{"formula": "Sr2RuNbO6", "sg": "#225", "case": "point defect Ni_Ru, 1 of 4 replaced", "xc": "mBEEF", "density of states within about 0.4 eV of the Fermi level [states/eV per atom]": 0.260, "spin polarisation near the Fermi level [%]": -57.21, "net spin moment of the cell [μB]": 3.341, "largest spin moment on one atom [μB]": 0.885}
{"formula": "Mo3VS7Te", "sg": "Pm", "case": "Sb substituting for S (site 7 of 7), 1 in 14", "xc": "rVV10", "density of states within about 0.4 eV of the Fermi level [states/eV per atom]": 0.394}
{"formula": "ScHf2Si2", "sg": "#127", "case": "point defect Al_Si, 1 of 12 replaced", "xc": "r2SCAN+SOC", "density of states within about 0.4 eV of the Fermi level [states/eV per atom]": 0.754}
{"formula": "Hf2Ta2Se7Te", "sg": "Pm", "case": "Cl substituting for Se (site 5 of 7), 1 in 14", "xc": "HSE06+D3(BJ)", "density of states within about 0.4 eV of the Fermi level [states/eV per atom]": 0.329}
{"formula": "Nb6IrSn", "sg": "#200", "case": "point defect Sb_Sn, 1 of 4 replaced", "xc": "DFT (PBEsol)", "density of states within about 0.4 eV of the Fermi level [states/eV per atom]": 1.050}
{"formula": "Ta3InB2", "sg": "#194", "xc": "r2SCAN meta-GGA", "density of states within about 0.4 eV of the Fermi level [states/eV per atom]": 0.277}
{"formula": "TaNbRu3Co3", "sg": "#115", "case": "point defect Ir_Ru (next to 4 Co, 4 Nb and 4 Ru), doped with 16.7% iridium", "xc": "r2SCAN meta-GGA", "density of states within about 0.4 eV of the Fermi level [states/eV per atom]": 0.965}
{"formula": "Fe8Pt7Sb", "sg": "#12", "case": "two widely spaced dopants", "xc": "DFT-LDA", "density of states within about 0.4 eV of the Fermi level [states/eV per atom]": 0.821, "spin polarisation near the Fermi level [%]": -50.48, "net spin moment of the cell [μB]": 50.25, "largest spin moment on one atom [μB]": 2.918}
{"formula": "Ca4Au5Si3", "sg": "#8", "case": "neutral point defect V_Ca (next to 7 Au, 4 Ca and 5 Si), 36-site supercell", "xc": "optB88-vdW", "remark": "doubtful: the average over energy may be far from the value at the Fermi level itself, and can even change the other way", "density of states within about 0.4 eV of the Fermi level [states/eV per atom]": 0.364}
{"formula": "Ru7Ir5", "sg": "#156", "case": "point defect Co_Ru (site 4 of 7), doped with 14.3% cobalt", "xc": "HISS", "remark": "doubtful: the cell isn't fully relaxed", "density of states within about 0.4 eV of the Fermi level [states/eV per atom]": 0.598, "spin polarisation near the Fermi level [%]": -2.59, "net spin moment of the cell [μB]": 4.577, "largest spin moment on one atom [μB]": 2.429}
{"formula": "Hf4FeP", "sg": "#124", "xc": "revTPSS", "density of states within about 0.4 eV of the Fermi level [states/eV per atom]": 0.906}
{"formula": "IrPt3Si4", "sg": "Pm", "xc": "DFT (PBEsol)", "density of states within about 0.4 eV of the Fermi level [states/eV per atom]": 0.221}
{"formula": "V3Co", "sg": "#223", "case": "point defect Al_V, 1 of 24 replaced", "xc": "DFT (PBEsol)", "density of states within about 0.4 eV of the Fermi level [states/eV per atom]": 0.973}
{"formula": "BaRh2Ge2", "sg": "#139", "case": "point defect As_Ge, doped with 25% arsenic", "xc": "DFT-LDA", "density of states within about 0.4 eV of the Fermi level [states/eV per atom]": 0.447}
{"formula": "BaCuSi", "sg": "#198", "case": "neutral point defect Cu_Si, 24-site supercell", "xc": "DFT (PBEsol)", "density of states within about 0.4 eV of the Fermi level [states/eV per atom]": 0.476}
{"formula": "Au2Ag3", "sg": "#139", "xc": "r2SCAN meta-GGA", "density of states within about 0.4 eV of the Fermi level [states/eV per atom]": 0.238}
{"formula": "La2RhIn8", "sg": "#123", "case": "point defect Ag_In (site 2 of 3), doped with 12.5% silver", "xc": "r2SCAN meta-GGA", "remark": "doubtful: the average over energy may be far from the value at the Fermi level itself, and can even change the other way", "density of states within about 0.4 eV of the Fermi level [states/eV per atom]": 0.415}
{"formula": "pyrite-type ruthenium dioxide", "case": "point defect C_O, 1 of 16 replaced", "xc": "r2SCAN+rVV10", "density of states within about 0.4 eV of the Fermi level [states/eV per atom]": 0.521}
{"formula": "TaMoN", "sg": "#129", "case": "point defect Fe_Mo, 1 of 8 replaced", "xc": "DFT-LDA", "density of states within about 0.4 eV of the Fermi level [states/eV per atom]": 0.386, "net spin moment of the cell [μB]": 0.002, "largest spin moment on one atom [μB]": 0.002}
{"formula": "Ca6AgGa5", "sg": "#65", "case": "neutral point defect Ca_i, 36-site supercell", "xc": "HSE06 hybrid DFT", "density of states within about 0.4 eV of the Fermi level [states/eV per atom]": 0.401}
{"formula": "V5RhPt4", "sg": "P4/mmm", "xc": "BEEF-vdW", "density of states within about 0.4 eV of the Fermi level [states/eV per atom]": 0.960}
{"formula": "PdNiGe", "sg": "#129", "case": "point defect In_Ni, 1 of 8 replaced", "xc": "r2SCAN meta-GGA", "density of states within about 0.4 eV of the Fermi level [states/eV per atom]": 0.398}
{"formula": "Ta3V4Sn", "sg": "P4/mmm", "case": "neutral Ta vacancy (site 3 of 3), 32-atom cell", "xc": "DFT (PBEsol)", "density of states within about 0.4 eV of the Fermi level [states/eV per atom]": 1.203}
{"formula": "TiPd6Bi", "sg": "#123", "case": "neutral point defect V_Pd (next to 8 Pd and 4 Ti), 32-site supercell", "xc": "DFT (PBEsol)", "density of states within about 0.4 eV of the Fermi level [states/eV per atom]": 0.518}